At the r2SCAN level, ZnPtRhTa (space group No. 119) shows a computed band gap of 0.00 eV.

At the HSE06 level, Pt₂Rh₆Ru₃ (space group No. 2) shows a computed band gap of 0.00 eV.

At the HSE06 level, AlK₂CsO₃ (space group No. 12) shows a computed band gap of 4.51 eV.

According to r2SCAN, Ti2FeNiRh2Al2 (space group P-4m2) has a computed band gap of 0.00 eV.

According to HSE06, RbBe2AlF8 (space group R-3m) has a computed band gap of 9.06 eV.

At the HSE06 level, KC₃O₅N₄H (space group No. 2) shows a computed band gap of 3.84 eV.

At the r2SCAN+rVV10 level, K2BeTe2 (space group Ibam) shows a computed band gap of 2.87 eV.

According to r2SCAN, Pu(SeO3)2 (space group P21/c) has a computed band gap of 1.34 eV.

At the HSE06 level, Zn₂Fr₂S₃ (space group No. 12) shows a computed band gap of 2.76 eV.

According to HSE06, Pt₄Cu₃YO₁₂ (space group No. 204) has a computed band gap of 0.00 eV.

According to HSE06, Fe₃Sr₂O₃S₂ (space group No. 55) has a computed band gap of 3.09 eV.

According to HSE06, cubic RbBH4 (space group F-43m) has a computed band gap of 7.34 eV.